First-principles data

Compound	Symmetry	Method	Calculated bandgap energy [eV]
Sr2Ru2O9	P-1	HSE06	0.0
Te24O49	P1	r2SCAN+rVV10	3.2